compound, symmetry, system, functional, cell spin magnetic moment [μ_B], largest local magnetic moment (spin contribution) [μ_B]
K2NaGaI4, "P2/m, no. 10", "neutral Ga on the I site (next to 2 Ga, 3 K and 1 Na), simulation box of 32 atoms", AM05, 1.999, 0.359